{"compound": "N substituting for O at a (011)-oriented head-to-tail 90° domain wall in ferroelectric orthorhombic Hf0.5Zr0.5O2 (Pca21)", "system": "a twin that exchanges b and c, by the operation (a,c,b), cations ordered in planes that alternate along a, charge -1, defect at (0.25, 0.75, 0.75) of the non-polar parent's cell, 3-fold O site, one defect per 75 Å² of wall, wall moving with oxygen staying in its cation tetrahedron", "method": "PBEsol on r2SCAN+rVV10 geometries", "remark": "not checked against measurements", "DW migration barrier, defect-free, same wall area [eV]": 0.068}